First-principles data

amorphous InGaZnO4 (cooled at 3 K/ps), O atom (bonded to 2 Ga and 1 Zn; 3.58 Å from the defect) at interstitial H (charge -1; as a hydroxyl; nearest metals Zn at 2.3 Å, Ga at 2.3 Å, In at 2.5 Å, Ga at 2.8 Å and In at 2.8 Å)
functional: HSE06 on r2SCAN geometries
remark: such values missed their lab check; a learned potential made the glass; it may ionize in a larger cell; metals trap two of the electrons, and in HSE06 such forms are almost never as stable as charge +1
quadrupole coupling C_Q of ¹⁷O: 5.75 MHz

AlNi (space group Pm-3m, no. 221), randomly placed Al vacancies, 6.1 per 100 lattice sites, or 12% of the Al sites, atoms at rest, averaged over directions
functional: r2SCAN + Kubo-Greenwood on PBEsol geometries
remark: not checked against measurements
residual resistivity: 23.5 μΩ cm
residual resistivity per defect concentration: 3.8 μΩ cm per % of sites

splitting of surface-bound RuF4 into adsorbed RuF3 and one fluorine adatom on the aluminum-terminated (100) face of RuAl precovered with 4.7 iodine atoms per square nanometer, 1.07 nm² cell
functional: optB88-vdW//rev-vdW-DF2
remark: this method puts whole depositions too far uphill
reaction energy (each species adsorbed separately): -0.87 eV

reaction MoHCp2* → MoCp2* + H* on Si-terminated Mo3Si(110)
functional: RPBE//rev-vdW-DF2
remark: this method puts whole depositions too far uphill
reaction energy (each species adsorbed separately): 0.37 eV

N dangling bond (backed by three Ga) near the interface of HfO2 on GaN(0001), 1.3 Å into the GaN from interface 2, the N face, (000-1), of GaN against HfO2
functional: r2SCAN meta-GGA
remark: one site in one model; the defect moves or rebonds away from this site; the same calculation in HSE06 failed its lab check on Si and SiC
transition level above valence band of GaN (+1/-1): 0.87 eV

5-layer stack of BN in Ab Ca Ac Cb Bc stacking, sites lettered from the bottom, anions in capitals
functional: r2SCAN+rVV10
spacing between the facing atomic planes of layers 1 and 2 (from the bottom): 3.275 Å
spacing between the facing atomic planes of layers 2 and 3 (from the bottom): 3.269 Å
spacing between the facing atomic planes of layers 3 and 4 (from the bottom): 3.262 Å
spacing between the facing atomic planes of layers 4 and 5 (from the bottom): 3.289 Å

tin at the coincidence-lattice interface of rhodium (111) with the oxygen-terminated (0001) face of α-quartz SiO2, one solute atom per 0.81 nm², matched at 13:4 surface cells, rotated by 13.9°, SiO2 strained by -1.5% and -1.5%
functional: RPBE
remark: not checked against measurements; an idealized interface, with no sites tried inside the SiO2
segregation energy from a substitutional site in bulk Rh (negative if bound) (most stable site): -0.89 eV

gas-phase dissociative ionization e⁻ + GeCl2(OMe2) → GeCl2 + Me2O⁺ + 2 e⁻
functional: ωB97M-V//ωB97X-D3(BJ)
remark: not checked against measurements
thermochemical threshold energy at 0 K: 10.42 eV

reaction Ti(CH3CH(CH3)OH)(CH3CH(CH3)O)2(NH2)* → Ti(CH3CH(CH3)O)2(NH2)* + CH3CH(CH3)OH* on N/Ti-terminated TiN(100)
functional: rev-vdW-DF2
remark: this method puts whole depositions too far uphill
reaction energy (each species adsorbed separately): 0.41 eV

As DB [one Al, one Ga, one In back-bonded] near the Al2O3/As-terminated In0.5Ga0.5As(001) interface, 1.1 Å into the In0.5Ga0.5As from interface 1, the upper As-terminated (001) face of In0.5Ga0.5As against Al2O3, total charge 0, reaction: As• + H2 → As-H + H
functional: LC-ωPBE
remark: one path at one site in one model; the released atom ends up bonded, not free; not checked against measurements
reaction energy (final less initial state): -0.59 eV

AlF adlayer on the Al/Rh-terminated RhAl(110) surface, 1.01 nm² cell
functional: rev-vdW-DF2
remark: the surface itself rearranges
work function (8.9 per nm²): 4.29 eV
mean Bader charge per adsorbate (8.9 per nm²): 0.73 e

hydroxylated m-ZrO2(-111) slab carrying 4.5 bridging OH per nm², reaction O-H* + Mo(NMe2)4 → O-Mo(NMe2)3* + HNMe2 (Mo(NMe2)4 = tetrakis(dimethylamido)molybdenum), 1.33 nm² cell
functional: HSE06-D3(BJ)//r2SCAN+rVV10
remark: r2SCAN+rVV10 missed its lab check on barriers; a lower path may exist; its electronic state is in doubt
transition-state energy (relative to the separated reactants): -1.11 eV

a-TiO2 with an OH site density of 4.1 sites/nm², reaction MoCl5 → MoCl4* + Cl* at a full inhibitor layer of butylphosphonic acid (bound by BuPO3H2 + OH* → PC4H10O3* + H2O; 3.4 per nm²), 1.46 nm² cell, gas at 10 Pa
functional: transition-state theory on optB88-vdW//r2SCAN+rVV10
remark: not checked against measurements; a higher saddle may lie on the way; a product has no bond to the surface, and might desorb; a surface atom is drawn up, over an unknown barrier; an unconfirmed saddle; one patch of a glass that a learned potential made; the product can fall back, so it assumes a further step that takes 1 s; with estimated vibrations
log10 of the net rate per site in s⁻¹, ignoring competing reactions (250 °C): -7.5
log10 of the net rate per site in s⁻¹, ignoring competing reactions (400 °C): -6.8
log10 of the net rate per site in s⁻¹, ignoring competing reactions (550 °C): -8.0

the reaction CH2CH* + O* → C2H2* + OH* on Pt(111)
functional: r2SCAN+rVV10//rev-vdW-DF2
remark: not checked against measurements
reaction energy (each species adsorbed separately): -0.01 eV

interstitial H in amorphous In-Ga-Zn oxide (In:Ga:Zn = 3:1:1), 168-atom sample no. 1, Fermi level at the conduction band minimum, against ½H2
functional: HSE06 hybrid DFT
remark: a learned potential made the glass; the activation energy is too high, to judge by measurements
lowest formation energy plus long-range migration barrier (charge +1): 0.02 eV

gas-phase dissociative electron attachment e⁻ + SnHMe → SnH + CH3⁻
functional: B2GP-PLYP-D3(BJ)//ωB97X-D3(BJ)
remark: not checked against measurements
thermochemical threshold energy at 0 K: 2.31 eV